{"formula": "monoclinic ZrO2", "sg": "P21/c", "case": "interstitial K, with the pure elements as reservoirs", "xc": "r²SCAN with HSE06 band edges", "remark": "a lower state may be missing; not checked against measurements", "defect formation energy at mid-gap [eV]": 3.69, "defect charge state q (EF at midgap) [e]": 1}
{"formula": "an O vacancy holding one H in amorphous InGaZnO4 (cooled at 270 K/ps)", "case": "mean over 5 sites with 1 In + 1 Ga + 2 Zn around the site", "xc": "HSE06", "remark": "a learned potential made the glass; not checked against measurements; the RPA puts such levels lower in energy; leaves out sites that trap nothing; some of its traps are shallow in r2SCAN, and may ionise in a larger cell", "(1+/1-) level's depth below the conduction band minimum [eV]": -0.54}
{"formula": "rutile TiO2", "case": "oxygen vacancy (V_O), charge 0, spin 1, about C1 symmetry, nucleus: Ti with 6 O at 2.00 to 2.03 Å, with the most spin", "xc": "HSE06", "remark": "hardly checked against measurements for such a metal; the orbital term is left out, and may be large", "⁴⁷Ti anisotropic hyperfine coupling b (A∥ = a + 2b) [MHz]": 6.68}
{"formula": "h-BN-like GaN with 33.3% In substitution on the cation sublattice, layers constrained to be planar", "case": "on a wurtzite-phase (0001) template at -2% epitaxial strain, single quasirandom Ga32In16N48 supercell", "xc": "r²SCAN+rVV10", "remark": "not checked against measurements", "energy relative to the wurtzite film [meV per formula unit]": 610.6}